Calculated properties

rev-vdW-DF2 predicts that CH₂CH_ads on ruthenium (0001) (remark: this method missed its lab check) has a formation energy (against CH4(g) and H2(g)) of 1.21 eV. PBEsol on HSE06 geometries gives the F–F complex (F_{O}–Fᵢ) in IGZO (P2/m) (Ga and Zn ordered in rows, charge +2, spin 1, on the O site with 2 Ga and 2 Zn at a mean 1.99 Å, about C1 symmetry, nucleus: F with 1 Ga at 1.84 Å, part of the defect, 5.86 Å from the atom with the most spin) (remark: the defect's images may have set the spin's place) a net spin on the atom (in its Voronoi cell) of 0.002 electrons. r2SCAN gives a freestanding 3-nm-thick (111)-oriented thin film of molybdenum (Im3̄m) (33 ML, T = 300 K, I ∥ [101̄]) (remark: not checked against measurements) a ballistic conductance per width of 19.1 G₀/nm, a ballistic conductance per cross-sectional area of 0.493 ×10¹⁵ S/m², a ratio to the bulk's ballistic conductance per area of 0.428 and a ratio to the bulk's conductivity (at the same constant relaxation time) of 0.198. r²SCAN+rVV10 gives a surface O atom (bonded to H and Si, and to Ta of the adsorbate; donating an H bond to O; 0.1 Å below the adsorbate-free surface's top heavy atom) beside intact adsorbed TaF5 on amorphous SiO₂ bearing 4.1 OH groups per square nanometer (areal coverage of 0.69 per square nanometer) (remark: one small patch, and a learned potential made the glass; the surface is metastable, as it has a lower form) a bond length O-H of 1.03 Å, a bond length O-Si of 1.64 Å, a bond length O-Ta (to the adsorbate) of 2.20 Å and a hydrogen-bond length from H to its acceptor (donated to O) of 1.47 Å. RPBE//rev-vdW-DF2 gives H loss from SiH₂N(CH₃)₂* to give SiHN(CH₃)₂* and H* on Si-terminated C49-TiSi₂(021) (a axis shortest, b axis longest) an activation barrier from the adsorbed reactant of 0.19 eV. r²SCAN+rVV10 gives a top In atom (originally bonded to 6 F) carrying 1 OCH3 (the surface has 1 F fewer) on InF₃(011̄2) (periodic surface cell, 1.17 nm² in area) a Bader charge of the In atom of 2.19 e, a total Bader charge of the ligands of -0.60 e, an outward displacement of the In atom of 0.01 Å, a length of the In atom's shortest bond to the surface of 2.08 Å and a number of the In atom's remaining bonds to the surface of 5. PBEsol predicts that the polar Pca2₁ phase of Hf₀.₅Zr₀.₅O₂ with 6.25 cat.% Sc and compensating vacancies on 1.56% of O sites ((111) epitaxial film, biaxial strain of +1%, alloy modelled by one Hf₁₅Zr₁₅Sc₂O₆₃ SQS, spatially uniform switching by oxygen transit through the metal planes, via Pbcm) (remark: the same calculation in r2SCAN+rVV10 missed its lab check; real films switch at far lower fields) has an intrinsic coercive field from the path's steepest slope (forward) of 17.4 MV/cm and an intrinsic coercive field from the path's steepest slope (backward) of 17.4 MV/cm. B2GP-PLYP-D3(BJ)//ωB97X-D3(BJ) predicts that ion-pair production in the gas phase (e + GaCl₂(NH₂) → GaCl(NH₂)⁺ + Cl⁻ + e) (remark: not checked against measurements) has a thermochemical threshold energy at 0 K of 8.23 eV. RPBE gives the Si self-interstitial (Siᵢ) in pentatungsten trisilicide (I4/mcm) (remark: the same calculation in r2SCAN missed its lab check on diffusion in compounds) a migration barrier (in the basal plane) of 1.20 eV, an activation energy of diffusion, formation plus migration (in the basal plane, stoichiometric crystal at 300 °C) of 6.28 eV, a migration barrier (along c) of 0.10 eV and an activation energy of diffusion, formation plus migration (along c, stoichiometric crystal at 300 °C) of 5.18 eV. harmonic transition-state theory on RPBE//rev-vdW-DF2 gives the reaction Co(PF3)* → Co* + PF3* on Si-terminated CoSi2(111) (remark: the barrier may be too low, as DFT didn't follow the whole path) a log10 of the forward rate constant in s⁻¹ (200 °C) of -5.2, a log10 of the forward rate constant in s⁻¹ (300 °C) of -2.0, a log10 of the forward rate constant in s⁻¹ (400 °C) of 0.3 and a log10 of the backward rate constant in s⁻¹ (300 °C, per site at unit coverages) of 4.2. r²SCAN+rVV10 gives pseudomorphic Nb on clean Ti-terminated TiN(111) (3 ML thick) (remark: the slab's magnetism may be an artefact) a work function of 4.65 eV, a shortest distance from the first layer to substrate Ti of 2.84 Å, a Bader charge per atom of the first layer of -0.32 e, a magnitude of the top layer's Hirshfeld spin moment per atom of 0.00 μB and a top layer's d-band centre relative to the Fermi level of 0.92 eV. r²SCAN+rVV10 gives ZrO₂:Sc (18.8 cat%) in the monoclinic P21/c phase with compensating V_O on 4.69% of sites (fully relaxed Zr₂₆Sc₆O₆₁ supercell, one special quasi-random structure) (remark: not checked against measurements) a mean optical permittivity of 4.70. scalar-relativistic r²SCAN gives a pair of neutral V and Pb atoms in vacuum (lowest state identified, atoms colliding head-on, vs. initial relative kinetic energy) (remark: not checked against measurements) a distance of closest approach (at 300 eV) of 0.894 Å, a distance of closest approach (at 1000 eV) of 0.654 Å and a distance of closest approach (at 3000 eV) of 0.4684 Å. scalar-relativistic r²SCAN predicts that a pair of neutral Na and Tl atoms in vacuum (state: lowest found, energy reference: free atoms) (remark: not checked against measurements; lacks spin-orbit coupling, which matters here) has an interaction energy (2.6 Å apart) of -0.297 eV and an interaction energy (2.8 Å apart) of -0.487 eV. r2SCAN gives a Pt-for-Si substitution (PtSi) in nickel monosilicide (Pnma) (remark: not checked against measurements; may not be converged with the cell's size) a solution energy (against bulk Pt and bulk Si) of 1.22 eV. ωB97X-D3(BJ) predicts that the gas-phase ligand exchange TiF4 + Si2H6 → TiHF3 + SiH3SiH2F has a Ti-H distance (new bond in the first product) of 1.67 Å, a Ti-H Mayer bond order (new bond in the first product) of 0.97, a Hirshfeld charge on the Ti in the first product of 0.75 e, a Si-F distance (new bond in the second product) of 1.61 Å, a Si-F Mayer bond order (new bond in the second product) of 1.06 and a Hirshfeld charge on the Si at the reaction site in the second product of 0.33 e. PBE0-D3(BJ)/SMD//B3LYP-D4 gives aqueous-phase scission of the indium–arsenic bond in In(OH)₂(H₂O)-AsH₂ (a molecular model for InAs) by the OH⁻ ion (3 extra explicit H2O, [etchant] = 1 M, hydrolysis pathway) (remark: this method missed its lab check; the change with temperature is unreliable; the metal has fewer neighbors than in many solids, so may react far more easily than its film; the metal may hold too few waters; ωB97M-V's barriers on metals are below measured ones) a log10 of the Eyring rate per bond in s⁻¹ (80 °C, 1 mol/L of etchant) of -4.3. LAK on r²SCAN geometries gives an O atom (bonded to 2 In and 1 Zn at 1.99 to 2.09 Å) in a-In–Ga–Zn–O with cation ratio In:Ga:Zn = 3:1:1 (defect-free, melt-quenched sample 2) (remark: such values missed their lab check; a learned potential made the glass; the sign means little, as η is near 1) a quadrupole coupling C_Q of ¹⁷O of -2.37 MHz. r²SCAN with HSE06 band edges predicts that a Br-for-N substitution (BrN) in α-silicon nitride (Wyckoff position 6c, 3-fold coordinated by Si, mean distance 1.73 Å, elemental reservoirs) (remark: not converged with the cell's size; not checked against measurements) has a formation energy with Fermi level in mid gap of 7.88 eV and a most stable charge with Fermi level in mid gap of 0.00 e. PBEsol gives wurtzite GaN with Sc on 16.7% of the cation sites, with the dopants filling whole columns along c (stress-free, Ga40Sc8N48 cell, single domain) (remark: not checked against measurements) a piezoelectric constant e33 of 1.17 C/m², a piezoelectric constant e31 of -0.47 C/m², a piezoelectric constant e15 of -0.28 C/m² and a piezoelectric constant e31,f of a clamped film of -0.89 C/m². r²SCAN+rVV10 gives the reaction Y-O + HF → Y-F + H-O of one molecule with one Y-O bond in Y₂O₃ with an amorphous structure (one scissile bond of 2.18 Å chosen for a low-energy product, 6 O around the attacked Y, 3 Y around the leaving O at 98° and 110° to the scissile bond) (remark: a learned potential made the glass; the molecule falls apart with no barrier; the attacked bond doesn't fully break) a computed gap of the cell at Γ (in the product) of 4.21 eV. HSE06 gives a threefold-coordinated In atom (two P neighbors, one O neighbor, one dangling bond) near the Al₂O₃/In-terminated InP(001) interface (0.5 Å into the InP from interface 1, the upper cation-terminated (001) face of InP against Al2O3, total charge +1, reaction: In-H + H in a bond of the channel → bare In + H2) (remark: one path at one site in one model; the bonds that change differ from those named; an end point may not be fully relaxed; not checked against measurements) a forward barrier of 1.32 eV, a reverse barrier of 1.18 eV and a reaction energy (final less initial state) of 0.14 eV. B3LYP-D4/C-PCM with 12 explicit outer waters gives MoO₃F(H₂O)₂⁻ (aq) (singlet state, octahedral geometry) a mean bond length from Mo to F of 2.083 Å, a mean bond length from Mo to oxo of 1.745 Å, a mean bond length from Mo to water of 2.306 Å, a number of hydrogen bonds donated to the outer waters of 4 and a number of hydrogen bonds accepted from the outer waters of 7. CCSD(T)//ωB97X-D3(BJ) predicts that gaseous Te(NMe2)(OH) (name: (dimethylamido)(hydroxo)tellurium) (remark: not checked against measurements) has a vertical ionization energy of 8.18 eV, an adiabatic ionization energy of 7.57 eV, an adiabatic electron affinity of 0.64 eV and an anion vertical detachment energy of 1.84 eV.